DFT results

[PBE0-D3(BJ)//ωB97X-D3(BJ)] gas-phase dissociative ionization e⁻ + AlCl2(NHMe) → AlCl2 + NHMe⁺ (rearranged) + 2 e⁻ (remark: not checked against measurements): reaction threshold energy from thermochemistry at 0 K = 10.14 eV
[r2SCAN-D4//ωB97X-D3(BJ)] Cl⁻ + ScCl(SH)⁺ ion-pair channel of gas-phase ScCl2(SH) under electron impact (remark: not checked against measurements): reaction threshold energy from thermochemistry at 0 K = 8.43 eV
[ωB97M-V//ωB97X-D3(BJ)] the gas-phase ion-pair formation e⁻ + GaF3(SMe2) → GaF3⁻ + Me2S⁺ + e⁻ (remark: not checked against measurements): reaction threshold energy from thermochemistry at 0 K = 8.03 eV
[r2SCAN-D4//ωB97X-D3(BJ)] gas-phase dissociative electron attachment e⁻ + ZnMe(iPr) → Zn(iPr) + CH3⁻ (remark: not checked against measurements): reaction threshold energy from thermochemistry at 0 K = 2.90 eV